r²SCAN and HSE06 gives CuB2S4O16 (P-1) a maximum polar-mode LO frequency ω_LO of 1421 1/cm.
r2SCAN gives CaTiSi2O7 (C2, no. 5) a maximum polar-mode LO frequency ω_LO of 1106 1/cm.